Calculated properties

Compound; Case; Functional; Ga–N(ring) Wiberg bond index; Minimum gallium–water Wiberg bond index; Greatest Ga–Ow Wiberg index among the water ligands
[Ga(C₂H₃N₃)(H₂O)₅]³⁺ in aqueous solution; "octahedral, singlet, ligand bound by 1 ring N, protonated at ring N; ligand, in any protonation state: 1,2,3-triazole"; ωB97M-V/SMD//B3LYP-D4 with no outer waters; 0.46; 0.39; 0.40